Simulation summary

α-cristobalite SiO2(101) terminated by 4.9 non-geminal single silanol groups per nm², reaction O-SiCl3* + H2O → O-SiCl2(OH)* + HCl (co-reactant's ligand exchange; following O-H* + SiCl4 → O-SiCl3* + HCl; the grafted Si is bonded to one O of the surface), 1.63 nm² surface cell; r2SCAN+rVV10; d(Si–O) at the TS (bond formed) 1.71 Å; d(H–O) at the TS (bond formed) 1.24 Å; d(H–Cl) at the TS (bond formed) 1.88 Å; R(O-H) in the transition-state geometry, shorter of the two bonds broken 1.02 Å; TS bond length of the longer of the two O–H bonds that are cleaved 1.16 Å; transition-state interatomic distance of the Si–Cl bond broken in the reaction 2.70 Å
Si(111):F (1 F per top Si), etch step (*Si)2SiF2 + H2O(g) → (*Si)SiF2(OH) + *SiH (H2O breaking the Si-Si back bond; once the site has reacted with 1 F2), 1.15 nm² surface cell; r2SCAN+rVV10 (remark: an adsorbed atom starts beneath the surface; the saddle covers only a later part of the step); Si-O distance at the transition state (a bond that the reaction forms) 1.78 Å; Si-H distance at the transition state (a bond that the reaction forms) 2.44 Å; oxygen–hydrogen separation in the transition state for the bond that breaks 0.99 Å; scissile Si–Si bond length in the transition-state geometry 3.80 Å; TS imag. freq. (lower limit) 206 cm⁻¹